Relaxed structures from a DFT study of an ordered monolayer of the alkyne C12H5F17 (R-C≡CH → RCC* + ½ H2, R = 1H,1H,2H,2H-perfluorodecyl) on bare Rh(111)

They can include metastable forms, forms that only their symmetry keeps from distorting, and reference structures, such as a clean host or a free molecule. Many lattices were held, and may come from another functional. Learned potentials proposed many of the starting structures, and made any amorphous part.

A slab (24 C, 34 F, 8 H and 40 Rh atoms), relaxed in rev-vdW-DF2 with the first 20 atoms held:
106
Lattice="-9.3749 6.9591 0 -2.6785 -4.6394 0 0 0 42" pbc="T T F"
Rh -2.678 -3.093 1
Rh -6.696 -0.773 1
Rh -4.018 -0.773 1
Rh -1.339 -0.773 1
Rh -10.714 1.546 1
Rh -8.036 1.546 1
Rh -5.357 1.546 1
Rh -2.678 1.546 1
Rh -9.375 3.866 1
Rh -6.696 3.866 1
Rh -5.357 -1.546 3.187
Rh -2.679 -1.546 3.187
Rh -9.375 0.773 3.187
Rh -6.696 0.773 3.187
Rh -4.018 0.773 3.187
Rh -1.339 0.773 3.187
Rh -10.714 3.093 3.187
Rh -8.036 3.093 3.187
Rh -5.357 3.093 3.187
Rh -9.375 5.413 3.187
Rh -8.04 -0.008 5.341
Rh -10.708 4.632 5.345
Rh -4.01 -2.338 5.362
Rh -5.355 -0.009 5.369
Rh -2.671 -0.016 5.362
Rh -9.38 2.303 5.375
Rh -6.702 2.308 5.37
Rh -4.021 2.309 5.359
Rh -8.036 4.624 5.389
Rh -9.368 6.947 5.366
Rh -4.031 -0.779 7.523
Rh -10.718 1.519 7.514
Rh -5.32 1.522 7.542
Rh -2.655 1.518 7.534
Rh -2.705 -3.121 7.626
Rh -6.64 -0.82 7.602
Rh -1.359 -0.735 7.621
Rh -8.036 1.54 7.623
Rh -9.36 3.823 7.639
Rh -6.734 3.812 7.629
C -1.348 -2.126 8.924
C -8.006 0.093 8.881
C -5.324 3.407 9.219
C -10.75 3.521 9.266
H -5.47 1.512 10.198
H -10.631 1.593 10.161
H -5.791 -1.965 10.502
C -10.776 2.645 10.47
C -5.298 2.573 10.459
H -11.781 2.701 10.925
H -8.753 3.294 10.985
H -6.132 2.882 11.112
C -3.96 2.713 11.211
F -3.6 0.384 11.494
C -9.698 3.044 11.495
H -6.593 -0.965 11.746
F -8.686 0.912 11.757
H -10.019 3.924 12.075
C -3.796 1.567 12.189
C -9.422 1.88 12.428
F -4.114 -2.976 12.484
F -10.599 1.268 12.813
F -4.948 1.396 12.939
C -2.614 1.749 13.193
F -7.476 2.888 13.319
F -5.39 -1.639 13.731
C -8.646 2.289 13.718
F -2.741 -0.533 13.847
F -7.542 0.21 14.018
C -2.568 0.715 14.367
F -9.408 3.218 14.374
F -0.339 -0.115 14.559
C -8.294 1.123 14.704
F -9.458 0.529 15.104
F -3.385 -2.665 15.192
C -1.224 0.716 15.186
F -3.599 0.993 15.219
F -6.289 2.047 15.626
C -7.506 1.548 15.994
F -6.749 -0.699 16.334
F -8.214 2.525 16.631
F -2.21 -0.828 16.725
C -1.384 0.256 16.677
F -9.039 5.581 16.913
C -7.27 0.368 17.007
F -11.112 3.078 16.972
F -1.951 1.279 17.381
C -9.394 6.824 17.353
F -8.475 0.007 17.541
F -5.015 0.723 17.694
C -6.29 0.722 18.183
F -6.58 1.967 18.661
F -6.413 -1.564 18.883
C -9.453 6.804 18.916
F -9.754 2.069 19.196
F -1.198 -0.832 19.308
F -2.826 -3.511 19.373
C -6.368 -0.291 19.376
F -8.178 4.807 19.354
C -10.904 1.491 19.612
F -4.031 -0.675 19.79
F -7.505 -0.049 20.088
C -5.163 -0.222 20.369
F -4.967 1.048 20.792
F -11.019 1.665 20.947
F -5.44 -1.001 21.438

A slab (24 C, 34 F, 8 H and 40 Rh atoms), relaxed in rev-vdW-DF2 with the first 20 atoms held:
106
Lattice="0 -9.2788 0 6.6964 -2.3197 0 0 0 42" pbc="T T F"
Rh 4.018 -10.052 1
Rh 0 -7.732 1
Rh 2.679 -7.732 1
Rh 5.357 -7.732 1
Rh 1.339 -5.413 1
Rh 4.018 -5.413 1
Rh 0 -3.093 1
Rh 2.679 -3.093 1
Rh 5.357 -3.093 1
Rh 1.339 -0.773 1
Rh 5.357 -10.825 3.187
Rh 1.339 -8.505 3.187
Rh 4.018 -8.505 3.187
Rh 0 -6.186 3.187
Rh 2.679 -6.186 3.187
Rh 5.357 -6.186 3.187
Rh 1.339 -3.866 3.187
Rh 4.018 -3.866 3.187
Rh 0 -1.546 3.187
Rh 2.679 -1.546 3.187
Rh 2.684 -9.277 5.324
Rh 6.686 -6.967 5.342
Rh 2.68 -4.628 5.35
Rh 5.359 -4.637 5.346
Rh 0.006 -9.275 5.364
Rh 5.357 -9.269 5.371
Rh 1.345 -6.959 5.378
Rh 4.04 -6.966 5.367
Rh 1.349 -2.308 5.368
Rh 4.011 -2.318 5.378
Rh 0.013 -7.759 7.516
Rh 4.042 -5.384 7.523
Rh 6.687 -5.329 7.541
Rh 5.356 -3.095 7.541
Rh 4.097 -10.115 7.581
Rh 2.708 -7.66 7.575
Rh 1.404 -5.463 7.566
Rh 2.669 -3.136 7.64
Rh 1.344 -0.741 7.649
Rh 5.335 -7.757 7.902
C 2.717 -9.262 8.803
C 0.137 -4.591 8.82
C 1.197 -3.74 9.149
C 3.903 -8.703 9.286
H 0.225 -1.475 10.279
H 2.496 -2.601 10.445
C 1.562 -3.183 10.495
C 4.271 -8.529 10.743
H 3.424 -6.519 10.839
H 5.323 -8.233 10.855
C 0.407 -2.3 10.994
H 6.178 -5.211 11.073
H 1.725 -4.021 11.192
H 4.132 -9.5 11.253
H 2.292 -7.818 11.294
C 3.337 -7.481 11.376
F 6.347 -11.184 12.251
C 0.72 -1.712 12.346
F 1.877 -0.951 12.283
F 5.074 -3.68 12.596
C 3.653 -7.233 12.841
C 6.281 -3.113 12.904
F 4.92 -6.688 12.97
F 2.817 -5.017 12.956
F 1.37 -6.682 13.16
F 0.952 -2.716 13.259
C 2.626 -6.259 13.51
F 3.649 -8.408 13.558
F 4.197 -1.864 14.404
C 6.346 -2.896 14.453
F 5.977 -9.831 14.592
F 0.943 -9.581 14.79
C 5.428 -11.016 14.982
C 2.686 -6.133 15.074
F 0.599 -4.966 15.069
F 5.97 -4.063 15.052
F 2.465 -3.775 15.293
F 3.986 -5.961 15.447
F 2.226 -7.298 15.61
C 1.838 -4.932 15.646
C 5.269 -11.001 16.546
F 3.181 -9.866 16.562
F 5.013 -8.621 16.699
F 4.646 -2.869 16.941
F 6.521 -10.971 17.09
C 4.434 -9.791 17.097
F 6.261 -6.112 17.242
C 1.663 -4.932 17.208
F 1.399 -2.551 17.373
F 1.036 -6.082 17.587
F 2.908 -4.903 17.768
C 0.822 -3.724 17.768
C 4.303 -9.753 18.659
F 2.183 -8.616 18.75
F 3.988 -7.373 18.866
F 3.714 -1.625 19.096
F 5.546 -9.657 19.212
C 3.449 -8.562 19.211
C 0.689 -3.693 19.331
F 5.277 -4.84 19.417
F 0.408 -1.313 19.585
F 0.095 -4.844 19.758
C 6.539 -4.82 19.895
F 1.93 -3.606 19.892
F 3.425 -8.649 20.561
F 6.494 -4.938 21.242

A slab (40 Rh atoms), relaxed in rev-vdW-DF2 with the first 20 atoms held:
40
Lattice="0 -9.2788 0 6.6964 -2.3197 0 0 0 42" pbc="T T F"
Rh 4.018 -10.052 1
Rh 0 -7.732 1
Rh 2.679 -7.732 1
Rh 5.357 -7.732 1
Rh 1.339 -5.413 1
Rh 4.018 -5.413 1
Rh 0 -3.093 1
Rh 2.679 -3.093 1
Rh 5.357 -3.093 1
Rh 1.339 -0.773 1
Rh 5.357 -10.825 3.187
Rh 1.339 -8.506 3.187
Rh 4.018 -8.506 3.187
Rh 0 -6.186 3.187
Rh 2.679 -6.186 3.187
Rh 5.357 -6.186 3.187
Rh 1.339 -3.866 3.187
Rh 4.018 -3.866 3.187
Rh 0 -1.546 3.187
Rh 2.679 -1.546 3.187
Rh 0.001 -9.275 5.354
Rh 2.679 -9.275 5.354
Rh 5.358 -9.275 5.354
Rh 1.34 -6.955 5.354
Rh 4.019 -6.956 5.354
Rh 0.001 -4.636 5.354
Rh 2.679 -4.636 5.354
Rh 5.358 -4.636 5.354
Rh 1.34 -2.316 5.354
Rh 4.019 -2.316 5.354
Rh 4.021 -10.046 7.528
Rh 0.003 -7.726 7.527
Rh 2.681 -7.727 7.528
Rh 5.36 -7.727 7.527
Rh 1.342 -5.407 7.528
Rh 4.021 -5.406 7.527
Rh 0.003 -3.087 7.528
Rh 2.681 -3.087 7.528
Rh 5.36 -3.087 7.527
Rh 1.342 -0.768 7.528

A slab (24 C, 34 F, 8 H and 40 Rh atoms), relaxed in rev-vdW-DF2 with the first 20 atoms held:
106
Lattice="-9.3749 6.9591 0 -2.6785 -4.6394 0 0 0 42" pbc="T T F"
Rh -2.678 -3.093 1
Rh -6.696 -0.773 1
Rh -4.018 -0.773 1
Rh -1.339 -0.773 1
Rh -10.714 1.546 1
Rh -8.036 1.546 1
Rh -5.357 1.546 1
Rh -2.678 1.546 1
Rh -9.375 3.866 1
Rh -6.696 3.866 1
Rh -5.357 -1.546 3.187
Rh -2.679 -1.546 3.187
Rh -9.375 0.773 3.187
Rh -6.696 0.773 3.187
Rh -4.018 0.773 3.187
Rh -1.339 0.773 3.187
Rh -10.714 3.093 3.187
Rh -8.036 3.093 3.187
Rh -5.357 3.093 3.187
Rh -9.375 5.413 3.187
Rh -4.014 -2.322 5.341
Rh -2.677 -4.638 5.375
Rh -1.335 -2.312 5.371
Rh -8.024 -0.002 5.37
Rh -5.346 0.001 5.366
Rh -2.671 0.001 5.37
Rh -9.365 2.321 5.367
Rh -6.687 2.32 5.363
Rh -4.01 2.318 5.368
Rh -8.028 4.641 5.361
Rh -1.305 -0.791 7.543
Rh -6.688 -0.744 7.517
Rh -5.318 1.532 7.541
Rh -10.732 1.557 7.543
Rh -2.627 -3.118 7.616
Rh -4.002 -0.73 7.622
Rh -8.019 1.522 7.621
Rh -2.722 1.547 7.628
Rh -9.377 3.864 7.627
Rh -6.627 3.899 7.602
C -4.128 -2.414 8.878
C -8.083 3.043 8.928
C -3.004 -1.725 9.236
C -7.06 3.669 9.529
H -1.495 -0.642 10.298
C -2.324 -1.34 10.507
H -8.281 0.179 10.505
H -5.201 2.178 10.61
H -10.531 3.778 10.563
C -6.348 4.047 10.76
H -3.053 -0.804 11.14
C -1.788 -2.582 11.242
C -5.645 2.821 11.389
H -7.054 4.487 11.485
H -2.617 -3.219 11.591
F -6.065 -1.053 11.56
H -6.366 2.216 11.961
F -9.209 5.504 11.997
C -4.518 3.275 12.302
C -10.328 4.799 12.431
F -9.12 2.752 12.472
F -3.958 1.008 12.698
F -7.55 -0.218 12.985
F -1.669 -1.306 13.243
C -9.823 3.602 13.3
C -4.129 2.199 13.355
F -4.432 -2.631 13.495
F -10.925 2.939 13.759
F -7.715 4.439 14.005
C -5.509 -2.151 14.193
F -5.196 2.078 14.205
F -5.365 -0.808 14.347
C -8.9 3.976 14.514
F -7.988 1.79 14.811
F -9.499 4.974 15.22
F -3.426 0.606 15.528
C -8.586 2.798 15.51
C -2.854 1.837 15.621
F -0.854 0.551 15.74
F -3.35 -1.894 15.997
F -9.764 2.34 16.023
F -6.471 3.676 16.195
C -4.119 -2.983 16.28
F -3.625 2.626 16.427
C -7.649 3.214 16.707
F -6.621 1.087 17.062
F -8.254 4.22 17.401
C -7.325 2.055 17.72
C -4.179 -3.163 17.837
F -1.795 -2.975 17.921
F -2.486 0.577 18.135
F -8.497 1.52 18.174
F -9.387 6.604 18.178
F -4.49 -1.961 18.405
C -2.839 -3.671 18.464
F -5.365 3.155 18.556
C -6.498 2.517 18.971
F -5.232 0.497 19.301
F -7.251 3.382 19.71
C -6.05 1.366 19.931
C -2.746 -3.508 20.017
F -2.626 -2.209 20.363
F -7.117 0.696 20.416
F -11.028 2.787 20.454
F -1.164 0.612 20.614
F -5.376 1.919 20.965

A slab (12 C, 17 F, 4 H and 24 Rh atoms), relaxed in rev-vdW-DF2 with the first 12 atoms held:
57
Lattice="-6.6964 2.3197 0 -2.6785 -4.6394 0 0 0 42" pbc="T T F"
Rh -5.357 -3.093 1
Rh -2.679 -3.093 1
Rh -6.696 -0.773 1
Rh -4.018 -0.773 1
Rh -1.339 -0.773 1
Rh -5.357 1.546 1
Rh -4.018 -3.866 3.187
Rh -8.036 -1.547 3.187
Rh -5.357 -1.547 3.187
Rh -2.679 -1.547 3.187
Rh -6.696 0.773 3.187
Rh -4.018 0.773 3.187
Rh -2.676 0.001 5.338
Rh -2.68 -4.629 5.37
Rh -6.697 -2.319 5.361
Rh -4.028 -2.308 5.38
Rh -1.35 -2.314 5.365
Rh -5.357 0.006 5.358
Rh -2.667 -3.102 7.513
Rh -6.725 -0.772 7.542
Rh -5.371 1.552 7.548
Rh -5.376 -3.052 7.608
Rh -4.083 -0.786 7.617
Rh -1.287 -0.809 7.604
C -2.553 -0.099 8.834
C -3.651 0.585 9.272
H -8.046 -2.014 10.103
H -6.29 1.145 10.479
C -4.118 0.917 10.652
C -5.406 1.739 10.765
H -5.967 -3.175 11.136
H -4.228 -0.033 11.205
F -2.961 -2.912 11.609
C -8.243 -2.412 12.19
F -1.236 -0.195 12.189
C -2.882 -3.977 12.476
F -7.2 -1.552 12.501
F -5.489 1.162 13.062
F -4.463 -1.611 13.452
F -5.424 -3.549 13.977
C -3.042 -3.456 13.951
F -2.014 -2.593 14.21
C -4.386 -2.709 14.264
F -2.952 -4.529 14.786
F -5.947 -0.381 15.3
F -6.904 -2.318 15.834
C -4.522 -2.24 15.764
F -3.478 -1.407 16.049
C -5.855 -1.483 16.098
F -4.452 -3.341 16.566
F -7.439 0.861 17.196
C -5.973 -1.008 17.589
F -8.376 -1.059 17.73
C -7.305 -0.26 17.935
F -4.949 -0.151 17.873
F -5.893 -2.087 18.419
F -7.27 0.087 19.241

A slab (12 C, 17 F, 4 H and 24 Rh atoms), relaxed in rev-vdW-DF2 with the first 12 atoms held:
57
Lattice="-6.6964 2.3197 0 -2.6785 -4.6394 0 0 0 42" pbc="T T F"
Rh -5.357 -3.093 1
Rh -2.679 -3.093 1
Rh -6.696 -0.773 1
Rh -4.018 -0.773 1
Rh -1.339 -0.773 1
Rh -5.357 1.546 1
Rh -4.018 -3.866 3.187
Rh -8.036 -1.547 3.187
Rh -5.357 -1.547 3.187
Rh -2.679 -1.547 3.187
Rh -6.696 0.773 3.187
Rh -4.018 0.773 3.187
Rh -5.352 -0.004 5.341
Rh -6.695 -2.326 5.368
Rh -4.018 -2.325 5.359
Rh -8.026 -0.016 5.368
Rh -2.674 -0.004 5.364
Rh -6.689 2.305 5.366
Rh -5.327 -3.118 7.529
Rh -2.661 -3.126 7.534
Rh -1.358 -0.781 7.523
Rh -6.727 -0.81 7.62
Rh -3.975 -0.814 7.603
Rh -5.374 1.57 7.624
C -5.33 0.129 8.889
C -5.347 -1.191 9.231
H -5.593 -3.087 10.178
H -3.126 -2.034 10.3
C -5.306 -2.054 10.45
C -3.903 -2.055 11.086
F -0.908 0.219 11.087
H -6.061 -1.694 11.169
H -3.757 -1.167 11.723
C -3.685 -3.308 11.908
F -8.059 -0.5 11.984
F -5.48 1.565 12.536
F -4.761 -3.54 12.745
C -2.402 -3.227 12.788
C -8.664 -2.239 13.498
F -2.624 -2.253 13.722
F -6.474 -1.494 14.031
F -0.388 -0.505 14.056
F -4.151 0.301 14.435
C -7.576 -2.056 14.618
C -4.489 1.251 15.355
F -8.052 -1.203 15.567
F -4.871 -2.79 15.667
F -5.58 0.817 16.053
F -2.429 -0.807 16.199
C -5.967 -3.224 16.358
C -2.882 0.101 17.11
F -6.306 -2.283 17.288
F -3.324 -3.82 17.65
F -3.971 -0.419 17.751
C -1.76 0.279 18.189
F -1.455 -0.943 18.683
F -4.859 -3.577 19.205

A slab (12 C, 17 F, 4 H and 24 Rh atoms), relaxed in rev-vdW-DF2 with the first 12 atoms held:
57
Lattice="-6.6964 2.3197 0 -2.6785 -4.6394 0 0 0 42" pbc="T T F"
Rh -5.357 -3.093 1
Rh -2.679 -3.093 1
Rh -6.696 -0.773 1
Rh -4.018 -0.773 1
Rh -1.339 -0.773 1
Rh -5.357 1.546 1
Rh -4.018 -3.866 3.187
Rh -8.036 -1.547 3.187
Rh -5.357 -1.547 3.187
Rh -2.679 -1.547 3.187
Rh -6.696 0.773 3.187
Rh -4.018 0.773 3.187
Rh -2.672 0.002 5.331
Rh -2.675 -4.631 5.355
Rh -6.687 -2.323 5.359
Rh -4.006 -2.308 5.373
Rh -1.339 -2.319 5.376
Rh -5.342 -0.006 5.369
Rh -6.691 -0.788 7.539
Rh -5.341 1.551 7.52
Rh -2.68 -3.143 7.608
Rh -5.344 -2.992 7.578
Rh -1.266 -0.848 7.563
Rh -4.017 -0.731 7.64
C -2.628 -0.006 8.786
C -4.159 -3.93 9.143
C -3.618 -3.652 10.522
H -3.025 -2.722 10.531
H -2.905 -4.464 10.755
F -5.653 -1.572 10.816
H -2.885 0.378 11.321
C -4.707 -3.634 11.616
C -5.207 -2.242 11.937
F -7.471 -2.814 12.339
F -4.168 -1.483 12.46
H -4.303 -4.046 12.551
F -7.295 -0.108 12.575
C -6.38 -2.267 12.973
C -6.823 -0.895 13.592
F -6.012 -3.105 13.992
F -2.361 -3.874 14.162
F -5.741 -0.286 14.16
F -2.007 -1.086 14.4
C -7.926 -1.008 14.71
C -1.633 -1.963 15.378
F -3.984 -2.2 15.68
F -7.459 -1.834 15.687
F -7.249 0.866 16.034
C -2.829 -2.087 16.397
F -2.89 0.29 16.636
F -2.673 -3.208 17.159
C -2.959 -0.864 17.365
F -5.352 -0.621 17.382
C -4.288 -0.82 18.188
F -1.93 -0.892 18.259
F -4.465 -1.97 18.875
F -4.214 0.207 19.063

A slab (24 Rh atoms), relaxed in rev-vdW-DF2 with the first 12 atoms held:
24
Lattice="-6.6964 2.3197 0 -2.6785 -4.6394 0 0 0 42" pbc="T T F"
Rh -5.357 -3.093 1
Rh -2.679 -3.093 1
Rh -6.696 -0.773 1
Rh -4.018 -0.773 1
Rh -1.339 -0.773 1
Rh -5.357 1.546 1
Rh -4.018 -3.866 3.187
Rh -8.036 -1.547 3.187
Rh -5.357 -1.547 3.187
Rh -2.679 -1.547 3.187
Rh -6.696 0.773 3.187
Rh -4.018 0.773 3.187
Rh -6.693 -2.321 5.358
Rh -4.014 -2.321 5.357
Rh -8.032 -0.002 5.358
Rh -5.354 -0.002 5.361
Rh -2.675 -0.002 5.357
Rh -6.693 2.318 5.358
Rh -5.36 -3.099 7.525
Rh -2.681 -3.099 7.525
Rh -6.698 -0.779 7.528
Rh -4.019 -0.779 7.527
Rh -1.341 -0.779 7.525
Rh -5.359 1.542 7.528

A slab (12 C, 17 F, 4 H and 28 Rh atoms), relaxed in rev-vdW-DF2 with the first 14 atoms held:
61
Lattice="-1.3393 6.9591 0 -5.3571 -4.6394 0 0 0 42" pbc="T T F"
Rh -5.357 -3.093 1
Rh -4.018 -0.773 1
Rh -1.339 -0.773 1
Rh -5.357 1.546 1
Rh -2.679 1.546 1
Rh -4.018 3.866 1
Rh -1.339 3.866 1
Rh -5.357 -1.546 3.187
Rh -2.679 -1.546 3.187
Rh -4.018 0.773 3.187
Rh -1.339 0.773 3.187
Rh -5.357 3.093 3.187
Rh -2.679 3.093 3.187
Rh -1.339 5.413 3.187
Rh -4.019 -2.324 5.33
Rh -5.355 -0.004 5.369
Rh -2.681 -0.013 5.361
Rh -4.017 2.311 5.356
Rh -1.335 2.307 5.365
Rh -2.681 4.623 5.365
Rh -1.344 6.953 5.358
Rh -1.334 -0.788 7.53
Rh -5.364 1.521 7.54
Rh -2.656 1.521 7.536
Rh -1.368 3.867 7.528
Rh -5.393 -3.126 7.62
Rh -4.023 -0.72 7.622
Rh -3.984 3.82 7.618
C -4.007 -2.174 8.871
C -4.02 -3.48 9.26
H -3.499 1.714 9.975
H -6.076 1.836 10.404
C -5.375 2.678 10.525
C -3.98 2.13 10.882
F -2.112 -0.093 11.158
H -4.419 -3.644 11.342
H -3.326 2.924 11.275
F -4.867 -0.016 11.405
C -4.085 1.013 11.898
C -2.701 0.407 12.294
F -2.161 5.014 12.673
F -1.923 1.436 12.76
F -3.492 -1.765 12.872
F -4.698 1.47 13.049
C -2.741 -0.733 13.372
C -2.678 5.64 13.775
F -0.517 -0.294 14.137
F -0.739 3.471 14.274
F -3.344 -0.246 14.492
F -3.555 3.586 14.599
C -2.73 4.61 14.964
C -1.337 4.011 15.376
F -4.727 -2.864 15.893
F -5.916 0.386 15.856
F -2.14 1.84 15.995
F -3.244 5.237 16.061
C -1.418 2.894 16.474
C -5.392 -2.317 16.934
F -4.626 -1.358 17.494
F -2.041 3.391 17.582
F -0.262 1.356 17.854

A slab (12 C, 17 F, 4 H and 28 Rh atoms), relaxed in rev-vdW-DF2 with the first 14 atoms held:
61
Lattice="-1.3393 6.9591 0 -5.3571 -4.6394 0 0 0 42" pbc="T T F"
Rh -5.357 -3.093 1
Rh -4.018 -0.773 1
Rh -1.339 -0.773 1
Rh -5.357 1.546 1
Rh -2.679 1.546 1
Rh -4.018 3.866 1
Rh -1.339 3.866 1
Rh -5.357 -1.546 3.187
Rh -2.679 -1.546 3.187
Rh -4.018 0.773 3.187
Rh -1.339 0.773 3.187
Rh -5.357 3.093 3.187
Rh -2.679 3.093 3.187
Rh -1.339 5.413 3.187
Rh -5.36 -0.001 5.329
Rh -4.028 -2.318 5.359
Rh -2.683 -0.005 5.372
Rh -0.007 0.003 5.356
Rh -4.027 2.317 5.365
Rh -1.352 2.327 5.368
Rh -2.688 4.641 5.359
Rh -5.377 -3.093 7.53
Rh -2.67 1.561 7.527
Rh -4.059 3.856 7.542
Rh -3.972 -0.808 7.616
Rh -1.358 -0.765 7.562
Rh -5.372 1.593 7.594
Rh -1.418 3.848 7.623
C -5.264 -0.085 8.823
C -6.353 0.623 9.259
H -1.761 -0.134 9.854
C -1.395 5.688 10.638
C -1.445 -0.634 10.794
H -2.214 -1.385 11.038
H -5.977 1.771 10.95
F -3.317 1.599 11.087
H -1.296 4.819 11.31
F -0.584 1.472 11.463
C -1.403 0.43 11.868
C -2.792 1.039 12.229
F -3.609 0.01 12.616
F -4.668 3.372 12.637
F -1.994 3.173 12.932
F -0.857 -0.084 13.03
C -2.777 2.132 13.358
C -4.182 2.721 13.739
F -5.02 1.697 14.063
F -4.779 -2.071 14.231
F -2.22 1.589 14.476
F -3.307 4.754 14.626
C -4.149 3.728 14.948
C -4.204 -2.622 15.339
F -4.998 -3.63 15.803
F -0.826 4.237 15.88
F -3.419 -0.445 15.956
F -3.666 3.072 16.043
C -4.125 -1.507 16.442
C -5.507 -0.949 16.916
F -3.485 -2.001 17.541
F -0.908 2.725 17.478
F -5.281 0.015 17.837

A slab (12 C, 17 F, 4 H and 28 Rh atoms), relaxed in rev-vdW-DF2 with the first 14 atoms held:
61
Lattice="-1.3393 6.9591 0 -5.3571 -4.6394 0 0 0 42" pbc="T T F"
Rh -5.357 -3.093 1
Rh -4.018 -0.773 1
Rh -1.339 -0.773 1
Rh -5.357 1.546 1
Rh -2.679 1.546 1
Rh -4.018 3.866 1
Rh -1.339 3.866 1
Rh -5.357 -1.546 3.187
Rh -2.679 -1.546 3.187
Rh -4.018 0.773 3.187
Rh -1.339 0.773 3.187
Rh -5.357 3.093 3.187
Rh -2.679 3.093 3.187
Rh -1.339 5.413 3.187
Rh -5.361 -0.001 5.331
Rh -4.028 -2.319 5.359
Rh -2.683 -0.004 5.369
Rh -0.005 0.003 5.357
Rh -4.029 2.317 5.365
Rh -1.353 2.327 5.367
Rh -2.689 4.641 5.359
Rh -5.377 -3.093 7.529
Rh -1.36 -0.765 7.549
Rh -2.671 1.564 7.525
Rh -4.056 3.854 7.542
Rh -3.967 -0.81 7.613
Rh -5.373 1.59 7.613
Rh -1.41 3.854 7.628
C -5.243 -0.101 8.84
C -6.326 0.605 9.279
H -1.358 0.261 9.869
H -2.258 -1.05 10.678
C -1.336 -0.448 10.722
C -1.421 5.632 10.651
H -5.925 1.525 11.109
F -2.733 2.084 11.103
H -1.565 4.71 11.242
C -1.328 0.383 11.985
F -0.251 1.256 11.965
F -3.691 0.39 12.176
C -2.616 1.242 12.185
F -4.072 3.841 12.691
F -1.173 -0.427 13.093
F -1.604 2.988 13.444
C -2.652 2.109 13.495
F -5.035 2.097 13.681
C -3.965 2.943 13.717
F -4.062 -1.478 14.279
F -2.49 1.28 14.564
C -4.002 3.719 15.09
F -2.907 4.529 15.159
F -5.034 -3.184 15.324
C -3.944 -2.361 15.313
F -5.471 0.163 15.899
F -3.945 2.804 16.101
C -3.939 -1.538 16.648
F -2.898 -0.657 16.633
C -5.241 -0.706 16.907
F -0.957 3.125 17.047
F -3.787 -2.386 17.706
F -5.077 -0.005 18.051
